According to r2SCAN, Fe interstitial at the interstitial-type Frank partial dislocation in Si (Fd-3m) (Burgers vector 1/3⟨111⟩, line along ⟨110⟩, fault plane (111), core structure: 5/7 ring, with every atom fourfold, one defect per 15.4 Å of line) (remark: an electronic state is unsure) has a shortest interatomic distance to Fe at the core in charge state +1 of 2.26 Å, a net atomic charge of Fe at the dislocation core from Löwdin population analysis, charge state +1 of 0.72 e, a Hirshfeld moment on the Fe atom at the dislocation core (q = +1) of 2.40 μB, a distance from the dislocation core center to the most stable site, q = +1 of 1.8 Å and an excess Voronoi volume, in the undecorated dislocation core, of the lowest-energy site for defect charge +1 of 0.0 %.
At the r2SCAN level, an extra Fe atom in amorphous SiO2 (charge +3, mean over cells' lowest sites) (remark: this method missed its lab check; a learned potential made the glass) shows a minimum interatomic distance to Fe of 1.86 Å.